{"compound": "bare monoclinic-phase ZrO2 (-111) substrate", "system": "surface Zr atom (bonded to 6 O, and to N of the adsorbate; 0.9 Å below the adsorbate-free surface's top heavy atom; one of 3 alike) beside reacted Zr(NMe2)4 (split into C6H18N3Zr (on O and Zr) and C2H6N (on Zr)), coverage 0.75 per nm²", "method": "PBEsol ΔSCF on r2SCAN+rVV10 geometries", "remark": "its lab check passed, but had no case like this; other products may be lower; less sure for a transition metal in a compound", "Zr 3d5/2 BE shift from the substrate signal [eV]": -0.17}